Calculated properties

| Compound | Method | Remark | Terrace site-to-site jump frequency per path at 25 °C [s⁻¹] | Terrace site-to-site jump frequency per path at 100 °C [s⁻¹] | Terrace site-to-site jump frequency per path at 250 °C [s⁻¹] | Terrace site-to-site jump frequency per path at 400 °C [s⁻¹] |
|---|---|---|---|---|---|---|
| isolated Au adatom at a close-packed step edge of Ag(100) | transition-state theory on r²SCAN+rVV10 | this method missed its lab check on barriers | 42 | 5900 | 1.6e+06 | 3.7e+07 |